Computed values

## non-crystalline SiO$_{2}$ with free OH at an areal density of 1.4 nm⁻², etch step (*O)2SiF2 + H2O(g) → (*O)SiF2(OH) + *OH (H2O breaking the Si-O back bond; once the site has reacted with 1 HF), reacting Si: initial d(Si-F) = 1.58, 1.58 Å, d(Si-O) = 1.59, 1.60 Å, 1.60 Å bond broken, 1.45 nm² supercell
r²SCAN+rVV10 results
remark: one patch of a glass that a learned potential made; one site of one small amorphous model; the surface is metastable, as it has a lower form; charges from the smooth valence density
net Bader charge on the Si atom involved in the reaction at the transition state: 3.28 e
net Bader charge on the H atom involved in the reaction at the transition state: 0.68 e